Simulation summary

When Ca2Mg15In2 (R-3m) is calculated with r²SCAN, the interband ε2 at 0.5 eV is 134, the interband ε2 at 0.75 eV is 81, the interband ε2 at 1 eV is 65, the interband ε2 at 1.25 eV is 58, the interband ε2 at 1.5 eV is 44 and the interband ε2 at 2 eV is 18.
When CuTi16S32 (R3m) is calculated with r²SCAN, the g(EF) is 0.14 per eV per atom.
We ran r²SCAN on Fe2Al (Cmcm) and found that its 3d orbital population per Fe atom (occupied states) is 6.8, its centroid of the occupied Fe 3d PDOS (EF = 0) is -2.77 eV, its 3p orbital population per Al atom (occupied states) is 2.6 and its centroid of the occupied Al 3p PDOS (EF = 0) is -3.98 eV.
When YSc2S2 (R-3m) is calculated with r²SCAN, the Re εr at 633 nm wavelength is -6.0 and the ε2 at 633 nm is 10.